Computed values

Mo1 Se2 Te2 Zr1 (P2/m, no. 10) | r2SCAN+rVV10 | density of states within about 0.2 eV of the Fermi level: 0.535 states/eV per atom | spin polarisation near the Fermi level: 35.17 % | shear modulus (Hill average): 13.23 GPa | Young's modulus (Hill average): 28.22 GPa | largest spin moment on one atom: 1.278 μB | Poisson's ratio (Hill average): 0.067
O6 Pb2 Ru1 Ta1 (P4/mmm, no. 123) | TM | density of states within about 0.2 eV of the Fermi level: 0.242 states/eV per atom | spin polarisation near the Fermi level: -78.86 % | largest spin moment on one atom: 0.753 μB